Calculated properties

| Formula | Case | Method | Remark | Result |
|---|---|---|---|---|
| low-density a-InGaZnO4 (ρ = 4.75 g/cm³) | O atom (bonded to 1 In and 2 Ga; 3.07 Å from the defect) at interstitial H (charge +1; as a hydroxyl; nearest metals Ga at 2.4 Å, In at 2.7 Å, Ga at 3.3 Å, Zn at 3.5 Å and Ga at 3.7 Å) | LAK on r2SCAN geometries | such values missed their lab check; a learned potential made the glass | ¹⁷O C_Q 4.61 MHz |
| amorphous In-Zn oxide (In:Zn = 1:3) | O atom (bonded to 2 In and 2 Zn; 3.63 Å from the defect) at interstitial H (charge -1; as a hydroxyl; nearest metals Zn at 2.2 Å, Zn at 2.4 Å, Zn at 2.4 Å, Zn at 2.4 Å and Zn at 2.4 Å) | r2SCAN | such values missed their lab check; a learned potential made the glass; it may ionize in a larger cell; metals trap two of the electrons, and in HSE06 such forms are almost never as stable as charge +1 | ¹⁷O C_Q -1.54 MHz; asymmetry η_Q of the quadrupole coupling tensor 0.52 |
| amorphous In-Ga-Zn-O (In:Ga:Zn = 4:1:1) | O atom (bonded to 2 In, 1 Ga and 1 Zn; 3.56 Å from the defect) at interstitial H (charge +1; as a hydroxyl; nearest metals Zn at 2.3 Å, In at 2.6 Å, Ga at 2.7 Å, In at 2.7 Å and In at 2.9 Å) | r2SCAN | such values missed their lab check; a learned potential made the glass; includes a lasting rearrangement of the glass | ¹⁷O C_Q 3.41 MHz; asymmetry η_Q of the quadrupole coupling tensor 0.73 |
| amorphous In-Ga-Zn-O (In:Ga:Zn = 1:3:6) | O atom (bonded to 2 Ga and 2 Zn; 3.70 Å from the defect) at interstitial H (charge -1; as a hydroxyl; nearest metals Zn at 2.4 Å, Ga at 2.4 Å, Zn at 2.6 Å, Ga at 2.9 Å and Zn at 3.2 Å) | HSE06 on r2SCAN geometries | such values missed their lab check; a learned potential made the glass; it may ionize in a larger cell; metals trap two of the electrons, and in HSE06 such forms are almost never as stable as charge +1; the sign means little, as η is near 1 | ¹⁷O C_Q -2.62 MHz |
| amorphous In-Ga-Zn oxide (In:Ga:Zn = 2:1:2) | O atom (bonded to 2 In, 1 Ga and 1 Zn; 3.12 Å from the defect) at interstitial H (charge +1; as a hydroxyl; nearest metals In at 2.5 Å, Ga at 2.7 Å, In at 2.7 Å, In at 2.9 Å and Ga at 2.9 Å) | LAK on r2SCAN geometries | such values missed their lab check; a learned potential made the glass | ¹⁷O C_Q 0.89 MHz |
| amorphous In-Ga-Zn-O (In:Ga:Zn = 5:1:6) | O atom (bonded to 3 In and 1 Zn; 3.69 Å from the defect) at an O vacancy (charge 0; the missing O was bonded to 2 In, 1 Ga and 1 Zn; nearest metals Ga at 1.6 Å, In at 1.8 Å, Zn at 2.3 Å, In at 2.7 Å and In at 3.5 Å) | LAK on r2SCAN geometries | such values missed their lab check; a learned potential made the glass | ¹⁷O C_Q 2.34 MHz |
| amorphous Ga2O3 | O atom (bonded to 3 Ga at 1.85 to 2.16 Å), sample 1, generated by quenching, no defect introduced | LAK on r2SCAN geometries | such values missed their lab check; a learned potential made the glass | ¹⁷O C_Q -4.53 MHz |
| amorphous In-Ga-Zn-O (In:Ga:Zn = 4:2:3) | O atom (bonded to 3 In and 1 Zn at 2.00 to 2.29 Å), sample 1, generated by quenching, no defect introduced | LAK on r2SCAN geometries | such values missed their lab check; a learned potential made the glass | ¹⁷O C_Q -1.94 MHz |
| amorphous In-Ga-Zn-O (In:Ga:Zn = 1:4:1) | O atom (bonded to 2 Ga and 1 Zn; 2.52 Å from the defect) at an O vacancy holding one H (charge +1; as H on metal; the missing O was bonded to 3 Ga; nearest metals Ga at 1.8 Å, Ga at 2.0 Å, Ga at 2.1 Å, Ga at 2.8 Å and Ga at 3.4 Å) | HSE06 on r2SCAN geometries | such values missed their lab check; a learned potential made the glass | ¹⁷O C_Q 5.60 MHz |
| amorphous In-Ga-Zn-O (In:Ga:Zn = 2:1:1) | O atom (bonded to 2 In and 2 Zn; 3.73 Å from the defect) at an O vacancy (charge 0; the missing O was bonded to 1 In, 1 Ga and 1 Zn; nearest metals Ga at 1.5 Å, In at 1.7 Å, Zn at 2.0 Å, Ga at 3.1 Å and Zn at 3.5 Å) | r2SCAN | such values missed their lab check; a learned potential made the glass | ¹⁷O C_Q 2.56 MHz; asymmetry η_Q of the quadrupole coupling tensor 0.39 |
| amorphous In-Ga-Zn oxide (In:Ga:Zn = 3:1:2) | O atom (bonded to 2 In, 1 Ga and 1 Zn at 1.82 to 2.29 Å), defect-free, quenched sample 6 | HSE06 on r2SCAN geometries | such values missed their lab check; a learned potential made the glass | ¹⁷O C_Q 3.65 MHz |
| amorphous In-Ga-Zn oxide (In:Ga:Zn = 3:1:1) | O atom (bonded to 1 In, 1 Ga and 2 Zn; 3.44 Å from the defect) at an O vacancy (charge 0; the missing O was bonded to 2 In and 1 Zn; nearest metals In at 1.3 Å, In at 2.2 Å, Zn at 2.8 Å, Ga at 3.2 Å and In at 3.5 Å) | HSE06 on r2SCAN geometries | such values missed their lab check; a learned potential made the glass; includes a lasting rearrangement of the glass; the sign means little, as η is near 1 | ¹⁷O C_Q 2.27 MHz |
| amorphous In-Ga-Zn oxide (In:Ga:Zn = 5:1:3) | O atom (bonded to 3 In at 1.99 to 2.11 Å), defect-free, quenched sample 4 | HSE06 on r2SCAN geometries | such values missed their lab check; a learned potential made the glass | ¹⁷O C_Q -4.23 MHz |
| amorphous In2O3 | O atom (bonded to 4 In; 2.88 Å from the defect) at interstitial H (charge +1; as a hydroxyl; nearest metals In at 2.6 Å, In at 2.6 Å, In at 2.7 Å, In at 3.1 Å and In at 3.3 Å) | LAK on r2SCAN geometries | such values missed their lab check; a learned potential made the glass | ¹⁷O C_Q -1.09 MHz |
| amorphous Ga-Zn oxide (Ga:Zn = 1:2) | O atom (bonded to 1 Ga and 2 Zn; 3.75 Å from the defect) at an O vacancy (charge 0; the missing O was bonded to 1 Ga and 2 Zn; nearest metals Zn at 1.4 Å, Ga at 1.5 Å, Zn at 2.2 Å, Ga at 3.2 Å and Ga at 3.5 Å) | LAK on r2SCAN geometries | such values missed their lab check; a learned potential made the glass | ¹⁷O C_Q 5.43 MHz |
| amorphous oxide of In and Ga in the atomic ratio 3:1 | O atom (bonded to 4 In; 2.58 Å from the defect) at interstitial H (charge +1; as a hydroxyl; nearest metals Ga at 2.4 Å, In at 2.5 Å, Ga at 2.5 Å, In at 2.5 Å and In at 2.6 Å) | LAK on r2SCAN geometries | such values missed their lab check; a learned potential made the glass; the structure isn't a minimum in HSE06 | ¹⁷O C_Q -2.47 MHz |